Calculated properties

Ti5MoMn4 (P4/mmm) by r²SCAN => formation energy from the elements -0.10 eV/atom
Pu₄US₁₀ (I4/m) by r²SCAN => formation energy from the elements -1.82 eV/atom